Simulation summary

We ran HSE on In4GaSb2As3 [Cm] (+0.5% biaxial strain in the (100) plane) and found that its calculated E_gap is 0.17 eV.
When NbSn2Se6 [C2/m] (at 0.5 GPa) is calculated with optB88-vdW, the electronic density of states near the Fermi level (within about 0.2 eV) is 0.253 states/eV per atom.